Compound  Symmetry  Case  Functional  Result  experiment
Rb2PtCl5  P4/mmm  -  r2SCAN+rVV10  volume 29.4 Å³ per atom  -
BeFeF4 (beryllium iron fluoride)  Cmcm, #63  -  PBE  volume 12.2 Å³ per atom  -
intermetallic YbNiAl2  Cmcm, #63  -  r2SCAN  largest atomic moment 0.30 μB; magnetisation 0.05 T; size of the spin polarisation at Fermi level 61 %; lead of parallel spins over the best other order 0.0 meV per magnetic atom  -
Mn4Al5Cr3O16  P2  -  r2SCAN  density 4.50 g/cm³; energy above competing phases -1 meV/atom; cohesive energy 5.82 eV/atom  -
PdPtS2 (palladium platinum sulfide)  Pmmm, #47  -  rev-vdW-DF2  computed band gap 0.00 eV  -
CuNbI2Cl6  Cm  -  HSE06  computed least direct gap 1.53 eV  -
intermetallic LuAu2Al  Fm-3m, #225  -  r2SCAN  energy of formation -0.73 eV per atom  -
α-V2O5  Pmmn  -  r2SCAN+D3  net moment 0.00 μB per atom  -
TlAlS2  C2/c  -  PBE  density 4.28 g/cm³; energy above competing phases 14 meV/atom; cohesive energy 3.78 eV/atom  -
AlBaHSi  P-3m1, #164  -  HSE06  computed band gap 0.33 eV  -
Ba2Fe4Cr2O11 (barium iron chromium oxide)  R3, #146  -  r2SCAN+U  energy of formation -2.22 eV per atom  -
Bi4SnTe7 (bismuth tin telluride)  P-3m1, #164  -  HSE06  computed least direct gap 0.64 eV  -
GaITe  P3m1, #156  -  r2SCAN with spin-orbit coupling  valley splitting of the valence edge in r2SCAN 0.000 meV  -
Be4CNa2P2  I4/mmm, #139  -  DD-RSH-CAM  computed band gap 1.19 eV  -
AuNbS2  P-6m2  -  r2SCAN  energy of formation -0.95 eV per atom  -
TlThF5 (thallium thorium fluoride)  P-1, #2  gap: HSE06  the Bethe-Salpeter equation (on r2SCAN's bands)  binding energy of the lowest singlet exciton by the Bethe-Salpeter equation 1.204 eV; height of the first bright exciton above the lowest singlet 0.000 meV; total oscillator strength of the first bright exciton 3.32 per nm³; best-polarised oscillator strength of the first bright exciton 9.9 per nm³; height of the lowest singlet exciton above the lowest triplet 632.2 meV  -
barium titanate  P63/mmc, #194  -  r2SCAN+rVV10  density 5.77 g/cm³; energy above competing phases 40 meV/atom; cohesive energy 6.59 eV/atom  BaTiO3 (P4mm): density = 6.01 g/cm³ (ceramic, sintered, made by direct writing, near full density)
lithium cobalt silicate  Pc, #7  double counting: following, kelvin: 600  PBEsol+DMFT at 600 K, paramagnetic  gap of the paramagnet by DMFT 5.1 eV; paramagnet's largest lasting local moment along one axis by DMFT 2.9 μB; largest instantaneous local moment along one axis by DMFT 2.89 μB  -
LuAP  P63cm, #185  -  r2SCAN  computed band gap 4.45 eV  -
LiVH2 (lithium vanadium hydride)  P4/mmm, #123  without spin polarization  r2SCAN  energy of formation 0.10 eV per atom  -
intermetallic Mn4Co5Sn  R-3m, #166  -  PBE  largest atomic moment 2.93 μB; magnetisation 1.61 T; size of the spin polarisation at Fermi level 100 %; lead of parallel spins over the best other order 97 meV per magnetic atom  -
titanium dioxide  Pmmn, #59  -  PBE  net moment 0.00 μB per atom  -
intermetallic Ta5Ir4Pd  P4/mmm, #123  -  r2SCAN  energy of formation -0.58 eV per atom  -
MgAuGa  P4/nmm  -  r2SCAN  net moment 0.00 μB per atom  -